LaTi4N6 (space group Cmcm) | r²SCAN | 2p orbital population per N atom (occupied states): 4.1 | centre of gravity of the occupied N 2p states with respect to the Fermi energy: -4.16 eV